Ti6C5 (C2/m), (110) surface, 13.1 Å film by DFT-r2SCAN => mean nearest-neighbour distance 2.044 Å, height difference between the highest and lowest nuclei in the film 12.19 Å, closest atom–atom distance 1.953 Å
NpOSe (P4/nmm), (100) surface, 5.7 Å film by DFT-PBEsol => mean nearest-neighbour distance 2.407 Å, height difference between the highest and lowest nuclei in the film 4.906 Å, closest atom–atom distance 2.101 Å
orthorhombic CsGaBr₄ (cesium tetrabromogallate) (Pnma), (100) face, 12.2 Å thick by DFT-HSE06 => mean nearest-neighbour distance 2.569 Å, height difference between the highest and lowest nuclei in the film 11.87 Å, closest atom–atom distance 2.320 Å
tetragonal TaV₂W₃ (P4/mmm), (101) face, 11.8 Å thick by DFT-r2SCAN => mean nearest-neighbour distance 2.605 Å, height difference between the highest and lowest nuclei in the film 10.41 Å, closest atom–atom distance 2.493 Å
Cd2Mn3O8 (C2/m), (110) surface, 15.1 Å film by DFT-HSE06 (remark: not the ground state) => mean nearest-neighbour distance 1.895 Å, height difference between the highest and lowest nuclei in the film 13.97 Å, closest atom–atom distance 1.685 Å
monoclinic Cu₅Pd₇ (C2/m), (100) face, 3.6 Å thick by DFT-r2SCAN => mean nearest-neighbour distance 2.510 Å, height difference between the highest and lowest nuclei in the film 2.405 Å, closest atom–atom distance 2.421 Å
hexagonal Hf₆P₂Pt (P6̄2m), (101̄0) face, 6.3 Å thick by DFT-r2SCAN => mean nearest-neighbour distance 2.688 Å, height difference between the highest and lowest nuclei in the film 4.795 Å, closest atom–atom distance 2.671 Å
AuCu5 (Cmmm), (100) surface, 3.7 Å film by DFT-r2SCAN => mean nearest-neighbour distance 2.482 Å, height difference between the highest and lowest nuclei in the film 2.216 Å, closest atom–atom distance 2.425 Å
rhombohedral Ag₃Ni₃Sn₂ (R3̄m), (112̄0) face, 10.9 Å thick by DFT-r2SCAN => mean nearest-neighbour distance 2.589 Å, height difference between the highest and lowest nuclei in the film 9.024 Å, closest atom–atom distance 2.469 Å
orthorhombic Mo₅Nb₆Pt (Immm), (001) face, 20.3 Å thick by DFT-r2SCAN => mean nearest-neighbour distance 2.745 Å, height difference between the highest and lowest nuclei in the film 18.15 Å, closest atom–atom distance 2.675 Å
tetragonal AuMg₄Pd₅ (P4/mmm), (110) face, 9.1 Å thick by DFT-r2SCAN => mean nearest-neighbour distance 2.673 Å, height difference between the highest and lowest nuclei in the film 7.449 Å, closest atom–atom distance 2.626 Å
tetragonal AlZn₇ (I4/mmm), (100) face, 3.9 Å thick by DFT-r2SCAN => mean nearest-neighbour distance 2.675 Å, height difference between the highest and lowest nuclei in the film 2.206 Å, closest atom–atom distance 2.661 Å
monoclinic C₂FeY₂ (C2/m), (001) face, 16.9 Å thick by DFT-PBEsol => mean nearest-neighbour distance 2.038 Å, height difference between the highest and lowest nuclei in the film 15.55 Å, closest atom–atom distance 1.762 Å
orthorhombic Ge₄Mo₂Si₂W (Fmm2), (100) face, 9.2 Å thick by DFT-r2SCAN => mean nearest-neighbour distance 2.561 Å, height difference between the highest and lowest nuclei in the film 7.248 Å, closest atom–atom distance 2.511 Å
HfZrN2 (P63/mmc), (11-20) surface, 6.3 Å film by DFT-r2SCAN => mean nearest-neighbour distance 2.119 Å, height difference between the highest and lowest nuclei in the film 4.748 Å, closest atom–atom distance 2.079 Å
Nb2Sn3S7Se3 (Cm), sheet, 2 layers by r2SCAN+D3(BJ) => mean nearest-neighbour distance 2.518 Å, distance between the outermost atomic planes 9.586 Å, mean spacing of neighbouring layers 6.042 Å
W4SnS10 (Cm), sheet, 1 layer by r2SCAN+D3(BJ) => mean nearest-neighbour distance 2.418 Å, distance between the outermost atomic planes 3.126 Å, a-axis lattice constant 3.237 Å, lattice constant b 28.85 Å
orthorhombic Rh₃W (Pmmn), (100) face, 10.8 Å thick by DFT-r2SCAN => mean nearest-neighbour distance 2.598 Å, height difference between the highest and lowest nuclei in the film 8.708 Å, closest atom–atom distance 2.520 Å
orthorhombic Al₃Zr₂ (Fdd2), (100) face, 11.9 Å thick by DFT-r2SCAN => mean nearest-neighbour distance 2.732 Å, height difference between the highest and lowest nuclei in the film 10.87 Å, closest atom–atom distance 2.628 Å
trigonal CdSTe₂Zn₂ (P3m1), (112̄0) face, 4.2 Å thick by DFT-HSE06 => mean nearest-neighbour distance 2.458 Å, height difference between the highest and lowest nuclei in the film 2.707 Å, closest atom–atom distance 2.278 Å
tetragonal Ir₈Pt (I4/mmm), (100) face, 12.2 Å thick by DFT-r2SCAN => mean nearest-neighbour distance 2.636 Å, height difference between the highest and lowest nuclei in the film 10.63 Å, closest atom–atom distance 2.582 Å
Pd3InSn (C2/m), (100) surface, 19.4 Å film by DFT-r2SCAN => mean nearest-neighbour distance 2.686 Å, height difference between the highest and lowest nuclei in the film 17.87 Å, closest atom–atom distance 2.617 Å
Cs2SrSn2S4 (C2/m), (110) surface, 7.9 Å film by DFT-HSE06 => mean nearest-neighbour distance 2.712 Å, height difference between the highest and lowest nuclei in the film 7.097 Å, closest atom–atom distance 2.417 Å
tetragonal BrI₄Na₅ (I4/mmm), (110) face, 12.7 Å thick by DFT-HSE06 => mean nearest-neighbour distance 3.093 Å, height difference between the highest and lowest nuclei in the film 9.905 Å, closest atom–atom distance 2.917 Å
rhombohedral AgAu₃Zn₄ (R3̄m), (112̄0) face, 4.4 Å thick by DFT-r2SCAN => mean nearest-neighbour distance 2.682 Å, height difference between the highest and lowest nuclei in the film 2.499 Å, closest atom–atom distance 2.647 Å
cubic CrNb (Pm3̄m), (110) face, 8.7 Å thick by DFT-r2SCAN => mean nearest-neighbour distance 2.594 Å, height difference between the highest and lowest nuclei in the film 6.481 Å, closest atom–atom distance 2.568 Å
trigonal Al₂C₂CrV₃ (P3m1), (112̄0) face, 7.2 Å thick by DFT-PBEsol => mean nearest-neighbour distance 2.094 Å, height difference between the highest and lowest nuclei in the film 5.917 Å, closest atom–atom distance 1.844 Å
monoclinic InSe₂ (C2/m), freestanding sheet, 2L by HSE06+D3 => mean nearest-neighbour distance 2.542 Å, distance between the outermost atomic planes 19.15 Å, mean spacing of neighbouring layers 11.12 Å
GaGe₃Ti₂, (010) surface slab, film thickness ~11 Å, plane indexed on the ordered lattice, Zr replacing the outermost Ti atoms by DFT-PBEsol => mean nearest-neighbour distance 2.623 Å, distance between the outermost atomic planes 9.596 Å, substituent–host NN distance in the slab 2.669 Å
monoclinic CoFe₃Ni₆ (P2₁/m), (010) face, 8.0 Å thick by DFT-r2SCAN => mean nearest-neighbour distance 2.420 Å, height difference between the highest and lowest nuclei in the film 6.116 Å, closest atom–atom distance 2.377 Å
orthorhombic AuLaS₂ (Pmma), (001) face, 5.8 Å thick by DFT-HSE06 => mean nearest-neighbour distance 2.510 Å, height difference between the highest and lowest nuclei in the film 3.656 Å, closest atom–atom distance 2.358 Å
tetragonal FeRh₄ (I4/mmm), (001) face, 9.2 Å thick by DFT-r2SCAN (remark: not the ground state; doubtful) => mean nearest-neighbour distance 2.640 Å, height difference between the highest and lowest nuclei in the film 7.298 Å, closest atom–atom distance 2.630 Å